First-principles data

Q: What does r2SCAN+rVV10 give for In substituting for Al at the 180° domain wall on (10-10) in wurtzite AlN (zigzag IDB* wall, defect charge q = 0, A_wall = 93 Å² per defect)?
A: The min. In bond length (most stable DW site) is 2.09 angstrom, the In Bader charge at the energetically favored wall site is 1.56 e, the shortest bond distance around In in the more stable domain is 2.09 angstrom and the Bader partial charge of the indium atom in its preferred domain is 1.56 e.